{"compound": "D019 Co₃W", "system": "(0001) facet, outermost layer Co3W, subsurface Co3W", "method": "r2SCAN", "local moment on the cobalt atoms nearest the surface [Bohr magnetons]": 1.42}
{"compound": "InBiTeS₂", "space_group": "P2₁/m, #11", "system": "Te vacancy", "method": "r²SCAN+rVV10 with HSE06 band edges", "remark": "further charges may be stable", "transition level (0/2+) above Ev [eV]": 0.85, "transition level (0/2+) below Ec [eV]": 0.76}